r2SCAN meta-GGA predicts that Eu3Ga2P4 (C2/c, No. 15) has an electrons per atom (filled shells, P 3p) of 3.8 and a band centre from the Fermi level (filled shells, P 3p) of -3.28 eV. r2SCAN meta-GGA gives Y6Pt2Al (Immm) an electrons per atom (filled shells, Y 4d) of 2.0, a band centre from the Fermi level (filled shells, Y 4d) of -1.75 eV, an electrons per atom (filled shells, Pt 5d) of 8.9, a band centre from the Fermi level (filled shells, Pt 5d) of -3.85 eV, an electrons per atom (filled shells, Al 3p) of 2.6 and a band centre from the Fermi level (filled shells, Al 3p) of -1.69 eV.